Calculated properties

- monoclinic Ca2Rh2Sb (C2/c): r2SCAN meta-GGA K_0 79 GPa